Calculated properties

## hexagonal Sc$_6$PtTe$_2$(10-10) slab (P-62m, No. 189), 13.4 Å film
HSE12 results
calculated electronic band gap: 0.0 eV